4H-SiC (P63mc) with Al on 0.781% of the Si sites (3.8×10²⁰ cm⁻³), periodic array of neutral dopants, site beside 4 C (hexagonal), at the undoped r2SCAN lattice, site symmetry 3m, no spin-orbit coupling | r²SCAN (remark: not checked against measurements; another form is close in energy, and other methods may prefer it) | E_VBM − EF of the pure host at equal hole concentration with a homogeneous compensating background charge 0.085 eV
a-In–Ga–Zn–O with cation ratio In:Ga:Zn = 2:1:2, Ga atom (neighbours O at 1.82, 1.87, 1.91 and 1.96 Å; nearest metal Zn at 2.85 Å; 2.78 Å from the defect) at an O vacancy (charge +2; the missing O was bonded to 1 In and 2 Ga; nearest metals Ga at 2.6 Å, In at 2.7 Å, Ga at 2.8 Å, Zn at 3.3 Å and Ga at 3.3 Å) | HSE06 ΔSCF on r2SCAN geometries (remark: not checked against measurements; a learned potential made the glass; without the cell's charged background, about 0.2 eV higher per unit of positive charge) | Ga 2p core-level shift (CLS) from the mean Ga binding energy in the pristine film 0.74 eV
gaseous Ga(Me-amd), name: (N,N'-dimethylacetamidinato)gallium | B2GP-PLYP-D3(BJ)//ωB97X-D3(BJ) (remark: not checked against measurements; the ion is at best metastable; a dipole-bound anion wouldn't show in this basis) | adiabatic electron affinity (AEA) for forming the rearranged anion -0.24 eV
gas-phase dissociative ionization e⁻ + TeH(NHMe) → Te(NHMe)⁺ + H + 2 e⁻ | CCSD(T)//ωB97X-D3(BJ) (remark: not checked against measurements; a ground state's spin is unsure) | thermochemical onset at 0 K 10.25 eV
Ru 6-atom cluster supported on TiN(111) with a complete O layer occupying the next layer of N sites, putative global minimum, unreacted with the surface | RPBE (remark: the same calculation in r2SCAN+rVV10 missed its lab check; an idealized termination) | −E_form per atom of the adsorbed cluster, relative to isolated adatoms (positive = stable) 1.63 eV | energy required to detach a single atom from the cluster onto the bare surface as an isolated adatom 3.19 eV | formation energy per atom relative to the bulk metal 2.24 eV | per-atom atomisation energy of the adsorbed cluster into gas-phase atoms, leaving the clean slab 3.74 eV | fragmentation energy into adsorbed clusters of 3 and 3 atoms 5.28 eV
interstitially incorporated O2 molecule in amorphous-phase In2O3, site by a void, relaxed structure for q = 0: triplet O2, zero metal coordination on each O | HSE06 (relaxed in HSE06) (remark: a learned potential made the glass; not checked against measurements, and a related check on crystals missed; one site in one model) | (0/-) thermodynamic transition level below the conduction band edge -0.40 eV
SiMe3(NMe2) adsorbed on bare NiSi(010), in the setting Pnma, whose b is the shortest axis, 0.89 intact molecules per nm² | r2SCAN+rVV10 (remark: the thin slab distorts; the surface is metastable, as it has a lower form) | shortest bond length between an N atom of the adsorbate and an Si atom of the surface 2.02 angstrom | largest change in Si-N bond length on adsorption 0.130 angstrom | largest change in C-N bond length on adsorption 0.045 angstrom | largest change in Si-C bond length on adsorption -0.025 angstrom
gaseous SiClBr2, name: dibromochlorosilyl radical | ωB97X-D3(BJ) | Hirshfeld partial charge on silicon 0.25 e | Hirshfeld partial charge on chlorine -0.10 e | Hirshfeld charge on each Br atom -0.07 e | Hirshfeld Nα − Nβ for the Si atom 0.63 | Hirshfeld Nα − Nβ for the Cl atom 0.11 | Hirshfeld ρs per Br atom 0.13
clean Ru(0001), (diisopropylamino)silane adsorbed on a full inhibitor layer of (dimethylamino)trimethylsilane (bound by SiMe3(NMe2) → SiC5H14N* + ½ H2; 1.9 per nm²), cell footprint 1.57 nm², gas pressure set to 10 Pa | transition-state theory on rev-vdW-DF2//r2SCAN+rVV10 (remark: not checked against measurements; with estimated vibrations) | log10 of the equilibrium fractional coverage of the molecular (non-dissociated) precursor state at 250 °C, ignoring its reactions -9.8
elemental silicon (Si), boron–nitrogen complex (B_{Si}–N_{Si}), charge -1, spin 1/2, about C3v symmetry, nucleus: Si with 4 Si at 2.36 to 2.39 Å, 8.16 Å from the atom with the most spin, mean of 6 alike | r2SCAN on HSE06 geometries (remark: sensitive to the k-mesh; rough, as it's sensitive to the k-mesh; the isotropic part lacks core polarization) | A_iso(²⁹Si) -6.15 MHz | ²⁹Si dipolar hyperfine coupling T (A∥ = a_iso + 2T) -0.13 MHz
oxygen vacancy in TiN(001)/monoclinic HfO2(010)/TiN(001) capacitor stack with 7.5 nm⁻² of additional oxygen, distance to the outermost electrode plane 2.1 Å, interface 2, neighbours: 2 Hf, 1 Ti, sheet density 9.4×10¹³ cm⁻² | LAK (remark: one site in one model; includes a wider rearrangement of the stack; not checked against measurements) | E_form (EF = electrode Fermi level, μ referenced to molecular O2) 2.87 eV | gettering energy of this site's O into the electrode on an inner N site, the N moving towards the interface or into it (negative if exothermic) 2.30 eV | ΔE(O at this site + existing V_N in electrode → O on the N site), negative if downhill -2.31 eV | energy cost of taking O from this site to the nearer interface (negative = energy gain) 0.62 eV
theta-Al2O3 (001) slab model (space group C2/m, 6 cation layers, no substrate), hkl for a 11.8 × 2.9 × 5.6 Å cell, ε_biax = +2%, bare | HSE06 on r2SCAN+rVV10 geometries (remark: this method missed its lab check; the k-mesh can miss a band edge) | E_vac − E_VBM(bulk) averaged over both surfaces 10.55 eV